compound, case, functional, remark, result
isolated system of one neutral silicon atom and one neutral tantalum atom, "lowest-lying state found, measured from the free-atom dissociation limit", scalar-relativistic CCSD(T), "not checked against measurements; lacks spin-orbit coupling, which matters here", energy relative to the separated atoms at R = 0.9 Å 186.4 eV; energy relative to the separated atoms at R = 1 Å 118.9 eV; energy relative to the separated atoms at R = 1.1 Å 75.28 eV; energy relative to the separated atoms at R = 1.2 Å 47.93 eV; energy relative to the separated atoms at R = 1.3 Å 30.78 eV; energy relative to the separated atoms at R = 1.5 Å 12.02 eV
an isolated pair of neutral B and Ba atoms, "lowest electronic state found, relative to the separate atoms", scalar-relativistic CCSD(T), not checked against measurements, energy relative to the separated atoms at R = 0.15 Å 9156.3 eV; energy relative to the separated atoms at R = 0.2 Å 5311.6 eV; energy relative to the separated atoms at R = 0.25 Å 3297.1 eV; energy relative to the separated atoms at R = 0.3 Å 2174.8 eV; energy relative to the separated atoms at R = 0.35 Å 1517.0 eV; energy relative to the separated atoms at R = 0.4 Å 1103.4 eV
isolated system of one neutral strontium atom and one neutral tantalum atom, "lowest-lying state found, measured from the free-atom dissociation limit", scalar-relativistic Hartree-Fock, "not checked against measurements; lacks spin-orbit coupling, which matters here", energy relative to the separated atoms at R = 1.8 Å 10.51 eV; energy relative to the separated atoms at R = 2 Å 5.312 eV; energy relative to the separated atoms at R = 2.2 Å 2.737 eV; energy relative to the separated atoms at R = 2.4 Å 1.381 eV; energy relative to the separated atoms at R = 2.6 Å 0.629 eV
an isolated pair of neutral F and Re atoms, "lowest electronic state found, relative to the separate atoms", scalar-relativistic PBE0, "not checked against measurements; lacks spin-orbit coupling, which matters here", energy relative to the separated atoms at R = 0.8 Å 165.5 eV; energy relative to the separated atoms at R = 0.9 Å 95.63 eV; energy relative to the separated atoms at R = 1 Å 55.53 eV; energy relative to the separated atoms at R = 1.1 Å 31.52 eV; energy relative to the separated atoms at R = 1.2 Å 16.94 eV; energy relative to the separated atoms at R = 1.3 Å 8.221 eV
an isolated pair of neutral B and Pd atoms, "lowest electronic state found, relative to the separate atoms", scalar-relativistic ωB97M-V, not checked against measurements, energy relative to the separated atoms at R = 0.9 Å 51.79 eV; energy relative to the separated atoms at R = 1 Å 28.43 eV; energy relative to the separated atoms at R = 1.1 Å 14.95 eV; energy relative to the separated atoms at R = 1.2 Å 7.026 eV; energy relative to the separated atoms at R = 1.3 Å 2.319 eV; energy relative to the separated atoms at R = 1.4 Å -0.455 eV
an isolated pair of neutral Fe and As atoms, "lowest electronic state found, relative to the separate atoms", scalar-relativistic CCSD(T), "not checked against measurements; less sure, as one determinant describes the pair poorly", energy relative to the separated atoms at R = 1 Å 102.8 eV
an isolated pair of neutral S and Kr atoms, "lowest electronic state found, relative to the separate atoms", scalar-relativistic r2SCAN, not checked against measurements, energy relative to the separated atoms at R = 1.8 Å 3.694 eV; energy relative to the separated atoms at R = 2 Å 1.764 eV; energy relative to the separated atoms at R = 2.2 Å 1.169 eV; energy relative to the separated atoms at R = 2.4 Å 0.942 eV; energy relative to the separated atoms at R = 2.6 Å 0.445 eV; energy relative to the separated atoms at R = 2.8 Å 0.194 eV
isolated system of one neutral helium atom and one neutral gallium atom, "lowest-lying state found, measured from the free-atom dissociation limit", scalar-relativistic MP2, not checked against measurements, energy relative to the separated atoms at R = 0.3 Å 523.5 eV; energy relative to the separated atoms at R = 0.35 Å 356.9 eV; energy relative to the separated atoms at R = 0.4 Å 254.3 eV; energy relative to the separated atoms at R = 0.45 Å 187.9 eV; energy relative to the separated atoms at R = 0.5 Å 142.7 eV; energy relative to the separated atoms at R = 0.6 Å 85.72 eV
isolated system of one neutral beryllium atom and one neutral oxygen atom, "lowest-lying state found, measured from the free-atom dissociation limit", scalar-relativistic ωB97M-V, not checked against measurements, energy relative to the separated atoms at R = 1.2 Å -4.210 eV
isolated system of one neutral hydrogen atom and one neutral iridium atom, "lowest-lying state found, measured from the free-atom dissociation limit", scalar-relativistic MP2, not checked against measurements, energy relative to the separated atoms at R = 0.07 Å 8345.8 eV; energy relative to the separated atoms at R = 0.1 Å 4749.3 eV; energy relative to the separated atoms at R = 0.125 Å 3247.1 eV; energy relative to the separated atoms at R = 0.15 Å 2320.1 eV; energy relative to the separated atoms at R = 0.2 Å 1286.3 eV; energy relative to the separated atoms at R = 0.25 Å 782.0 eV
an isolated pair of neutral Cu and As atoms, "lowest electronic state found, relative to the separate atoms", scalar-relativistic r2SCAN, not checked against measurements, energy relative to the separated atoms at R = 0.6 Å 833.4 eV; energy relative to the separated atoms at R = 0.7 Å 481.3 eV; energy relative to the separated atoms at R = 0.8 Å 285.6 eV; energy relative to the separated atoms at R = 0.9 Å 166.6 eV; energy relative to the separated atoms at R = 1 Å 97.89 eV; energy relative to the separated atoms at R = 1.1 Å 58.91 eV
isolated system of one neutral silicon atom and one neutral bismuth atom, "lowest-lying state found, measured from the free-atom dissociation limit", scalar-relativistic PBE0, not checked against measurements, energy relative to the separated atoms at R = 0.25 Å 10795.7 eV; energy relative to the separated atoms at R = 0.3 Å 6948.6 eV; energy relative to the separated atoms at R = 0.35 Å 4704.5 eV; energy relative to the separated atoms at R = 0.4 Å 3292.7 eV; energy relative to the separated atoms at R = 0.45 Å 2355.1 eV; energy relative to the separated atoms at R = 0.5 Å 1720.9 eV
isolated system of one neutral cobalt atom and one neutral tellurium atom, "lowest-lying state found, measured from the free-atom dissociation limit", scalar-relativistic r2SCAN, not checked against measurements, energy relative to the separated atoms at R = 0.7 Å 655.2 eV; energy relative to the separated atoms at R = 0.8 Å 401.7 eV; energy relative to the separated atoms at R = 0.9 Å 253.0 eV
isolated system of one neutral beryllium atom and one neutral magnesium atom, "lowest-lying state found, measured from the free-atom dissociation limit", scalar-relativistic LDA, not checked against measurements, energy relative to the separated atoms at R = 2 Å 1.081 eV; energy relative to the separated atoms at R = 2.2 Å 0.307 eV; energy relative to the separated atoms at R = 2.4 Å -0.092 eV; energy relative to the separated atoms at R = 2.6 Å -0.275 eV
isolated neutral Ar–Ar atom pair, "lowest-lying state found, measured from the free-atom dissociation limit", scalar-relativistic MP2, "the same calculation in r2SCAN missed its lab check on noble gases' repulsion below 80 eV; less sure, as one determinant describes the pair poorly", energy relative to the separated atoms at R = 0.3 Å 2863.0 eV; energy relative to the separated atoms at R = 1 Å 95.08 eV
isolated system of one neutral beryllium atom and one neutral bismuth atom, "lowest-lying state found, measured from the free-atom dissociation limit", scalar-relativistic PBE0, "not checked against measurements; lacks spin-orbit coupling, which matters here", energy relative to the separated atoms at R = 0.8 Å 129.2 eV; energy relative to the separated atoms at R = 0.9 Å 82.49 eV; energy relative to the separated atoms at R = 1 Å 54.02 eV; energy relative to the separated atoms at R = 1.1 Å 36.14 eV; energy relative to the separated atoms at R = 1.2 Å 24.50 eV; energy relative to the separated atoms at R = 1.3 Å 16.70 eV
isolated system of one neutral magnesium atom and one neutral indium atom, "lowest-lying state found, measured from the free-atom dissociation limit", scalar-relativistic PBE0, not checked against measurements, energy relative to the separated atoms at R = 1.1 Å 66.52 eV; energy relative to the separated atoms at R = 1.2 Å 43.87 eV; energy relative to the separated atoms at R = 1.3 Å 29.76 eV; energy relative to the separated atoms at R = 1.4 Å 20.70 eV; energy relative to the separated atoms at R = 1.5 Å 14.68 eV; energy relative to the separated atoms at R = 1.6 Å 10.56 eV
isolated system of one neutral boron atom and one neutral potassium atom, "lowest-lying state found, measured from the free-atom dissociation limit", scalar-relativistic LDA, not checked against measurements, energy relative to the separated atoms at R = 0.3 Å 988.2 eV; energy relative to the separated atoms at R = 0.35 Å 685.2 eV; energy relative to the separated atoms at R = 0.4 Å 491.8 eV; energy relative to the separated atoms at R = 0.45 Å 365.5 eV; energy relative to the separated atoms at R = 0.5 Å 280.9 eV; energy relative to the separated atoms at R = 0.6 Å 177.7 eV
isolated system of one neutral manganese atom and one neutral copper atom, "lowest-lying state found, measured from the free-atom dissociation limit", scalar-relativistic r2SCAN, not checked against measurements, energy relative to the separated atoms at R = 1.2 Å 29.40 eV; energy relative to the separated atoms at R = 1.3 Å 18.57 eV; energy relative to the separated atoms at R = 1.4 Å 11.29 eV; energy relative to the separated atoms at R = 1.5 Å 6.497 eV; energy relative to the separated atoms at R = 1.6 Å 3.418 eV; energy relative to the separated atoms at R = 1.8 Å 0.103 eV
an isolated pair of neutral Ni and Ga atoms, "lowest electronic state found, relative to the separate atoms", scalar-relativistic PBE0, not checked against measurements, energy relative to the separated atoms at R = 0.25 Å 9028.1 eV; energy relative to the separated atoms at R = 0.3 Å 5876.4 eV; energy relative to the separated atoms at R = 0.35 Å 4006.6 eV; energy relative to the separated atoms at R = 0.4 Å 2689.9 eV; energy relative to the separated atoms at R = 0.45 Å 1857.0 eV; energy relative to the separated atoms at R = 0.5 Å 1323.3 eV
an isolated pair of neutral He and Tc atoms, "lowest electronic state found, relative to the separate atoms", scalar-relativistic PBE0, not checked against measurements, energy relative to the separated atoms at R = 0.07 Å 10160.2 eV; energy relative to the separated atoms at R = 0.1 Å 5924.1 eV; energy relative to the separated atoms at R = 0.125 Å 4095.5 eV; energy relative to the separated atoms at R = 0.15 Å 2966.6 eV; energy relative to the separated atoms at R = 0.2 Å 1732.3 eV; energy relative to the separated atoms at R = 0.25 Å 1124.9 eV
an isolated pair of neutral Ar and Zr atoms, "lowest electronic state found, relative to the separate atoms", scalar-relativistic ωB97M-V, not checked against measurements, energy relative to the separated atoms at R = 0.6 Å 771.4 eV; energy relative to the separated atoms at R = 0.7 Å 483.1 eV; energy relative to the separated atoms at R = 0.8 Å 311.8 eV; energy relative to the separated atoms at R = 0.9 Å 202.8 eV; energy relative to the separated atoms at R = 1 Å 133.3 eV; energy relative to the separated atoms at R = 1.1 Å 89.98 eV
an isolated pair of neutral Cl and Ag atoms, "lowest electronic state found, relative to the separate atoms", scalar-relativistic r2SCAN, not checked against measurements, energy relative to the separated atoms at R = 0.6 Å 839.2 eV; energy relative to the separated atoms at R = 0.7 Å 506.7 eV; energy relative to the separated atoms at R = 0.8 Å 299.1 eV; energy relative to the separated atoms at R = 0.9 Å 178.9 eV; energy relative to the separated atoms at R = 1 Å 110.1 eV; energy relative to the separated atoms at R = 1.1 Å 69.34 eV
an isolated pair of neutral Se and Mo atoms, "lowest electronic state found, relative to the separate atoms", scalar-relativistic ωB97M-V, not checked against measurements, energy relative to the separated atoms at R = 2.2 Å -2.871 eV